{"compound": "ZnInGaO4", "space_group": "R3m", "system": "Er on Ga's site, ordered model, neutral, 1e20 defects/cm³", "method": "PBEsol (partly with r2SCAN force constants) + T-matrix and Boltzmann transport", "remark": "the same calculation in r2SCAN missed its lab check; the real, disordered material conducts heat much less well", "mean phonon-defect scattering rate from the force-constant change alone (2 THz) [ns⁻¹]": 3.3}
{"compound": "BN", "space_group": "F-43m", "system": "interstitial Cl, charge +1, no free-carrier scattering, 1e20 defects/cm³", "method": "PBEsol (partly with r2SCAN force constants) + T-matrix and Boltzmann transport", "remark": "the same calculation in r2SCAN missed its lab check on dopants that give free carriers; the defect's scattering is probably a little low; from a small supercell, whose images affect the defect strongly; rough, as an atom is too loosely held to be harmonic; rough, as its distortion may be an artifact of one k-point", "mean phonon-defect scattering rate from the force-constant change alone (3 THz) [ns⁻¹]": 430, "mean phonon-defect scattering rate from the force-constant change alone (4 THz) [ns⁻¹]": 94, "mean phonon-defect scattering rate from the force-constant change alone (6 THz) [ns⁻¹]": 44, "mean phonon-defect scattering rate from the force-constant change alone (8 THz) [ns⁻¹]": 34, "mean phonon-defect scattering rate from the force-constant change alone (12 THz) [ns⁻¹]": 97, "mean phonon-defect scattering rate from the force-constant change alone (16 THz) [ns⁻¹]": 140}